Rb₂BaSn₂Te₄ in C2/m by PBEsol -> G_VRH 10.11 GPa, aggregate Young's modulus Y (VRH) 25.54 GPa, Poisson's ratio (Voigt–Reuss–Hill average) 0.263, longitudinal acoustic velocity (polycrystalline average) 2.496 km s⁻¹, vt (polycrystal) 1.415 km s⁻¹
NaYIn2Br6 in R3 by SevenNet-0 (machine-learned potential) -> elastic stiffness constant C44 4.96 GPa, Poisson's ratio (Voigt–Reuss–Hill average) 0.386, longitudinal acoustic velocity (polycrystalline average) 2.485 km s⁻¹, vt (polycrystal) 1.070 km s⁻¹, Debye temperature (elastic) 108.8 K
Ag3P in Pmmn by MACE-MPA-0 (machine-learned potential) -> ΔHf 0.19 eV per atom
MgTiPtCu in F-43m by WC -> D(E) averaged from about 0.2 eV below to about 0.2 eV above EF 0.809 states/eV per atom, mean Fermi velocity ⟨vF⟩ 3.102 10⁵ m/s
Cd₅BeS₄Se₂ in Pmm2 by PBEsol (remark: doubtful) -> ε∞ (isotropic average) 6.646, long-wavelength index of refraction (isotropic average) 2.578
ordered MgBiS₂I₀.₅Br₀.₅ in Cm by HSE06 -> ΔHf -0.96 eV per atom
NbCuZn in P-6m2 by HSE06 -> computed band gap 0.00 eV
TaRhRu₂ in I-4m2, fixed TaRhCu₂ cell by HSE06 -> computed band gap 0.00 eV
CaIrGaZn in R3m by PET-OMAD-S (machine-learned potential) (remark: without LO-TO splitting) -> highest-frequency Γ mode without LO–TO splitting 232 1/cm
ZnAu₂Al in P6₃/mmc, fixed MgAu₂Al cell by HSE06 -> D(E) averaged from about 0.2 eV below to about 0.2 eV above EF 0.184 states/eV per atom
AgAlO2 in Pna21, +4.5% uniaxial strain along [001], other dimensions held by PBEsol -> frequency of the lowest Γ-point optical mode (negative values denote imaginary frequencies) 43.39 1/cm
Ga4N2AsSb in P3m1 by r2SCAN -> ΔHf -0.12 eV per atom